Simulation summary

Formula  Space group  Method  Spectral width of the indefinite-permittivity range [eV]  avg. Im ε_inter for λ from 800 to 2500 nm
IrRhBaSi2  I-4m2  r²SCAN  0.00  20
Al4AgPd3La2  P-4m2  r²SCAN  0.00  37